First-principles data

| Formula | Symmetry | System | Functional | Remark | Mean electron mass [m_e] |
|---|---|---|---|---|---|
| In3AlO6 | P-6m2 | - | r2SCAN+rVV10 | - | 0.24 |
| rhombohedral S5TeZr3 | R3, #146 | - | rev-vdW-DF2 | - | 0.57 |
| cubic BaGa2O4 (barium gallate) | Fd-3m, #227 | - | MS-B86bl | - | 0.30 |
| tetragonal Cu2S4SiSr | I-42m, #121 | - | DFT (r2SCAN) | doubtful | 0.51 |
| tetragonal YSeF (yttrium fluoroselenide) | P4/nmm, #129 | - | DFT (PBEsol) | - | 0.38 |
| tetragonal As2BeGe | I-42d, #122 | - | hybrid DFT (HSE06) | - | 0.31 |
| monoclinic Br2Cl2CsH2Rb | C2, #5 | - | DFT (r2SCAN) | - | 0.40 |
| trigonal FIrS | P3m1, #156 | - | rVV10 | - | 1.19 |
| monoclinic F8Ge2Sn | C2/m, #12 | two-dimensional structure, 2L | rVV10 | - | 0.93 |
| rhombohedral CoI3 | R-3, #148 | two-dimensional structure, 2L | r2SCAN+rVV10 | doubtful | 6.81 |
| Rb2YScS4 | P-3m1 | - | DFT-LDA | - | 0.72 |
| rhombohedral Cl2GeY2 | R-3m, #166 | - | vdW-DF | doubtful: the gap is so narrow that the bands may be inverted | 0.33 |
| monoclinic GeMg2O8Si2 | C2/m, #12 | - | DFT (r2SCAN) | - | 0.43 |
| tetragonal Ca3Al2O6 (tricalcium aluminate) | I4/mmm, #139 | - | HISS | - | 0.62 |
| Mg2ZnCd2HgTe6 | Cm | - | DFT (PBEsol) | - | 0.09 |
| SnGe3S4Se4 | P222 | - | mBJ | - | 0.65 |